CePdPtGe2 (101) [P4/nmm] by r2SCAN meta-GGA => surface formation energy 1.2 J m⁻²
Ba4FeNbO8 [P21/c], (101) surface by r2SCAN meta-GGA => surface formation energy 0.7 J m⁻²
Zr2ON2 (001) [C2/m] by r2SCAN meta-GGA => surface formation energy 1.5 J m⁻²
NiAs-type PtBi (21-30) by r2SCAN meta-GGA => surface formation energy 0.7 J m⁻²